compound; symmetry; theory; volume per atom [Å³/atom]
In₂PN; P4̄m2, no. 115; LDA; 19.5
BiY₂SbO₇; Imma, no. 74; MACE-MPA-0 (machine-learned potential); 14.2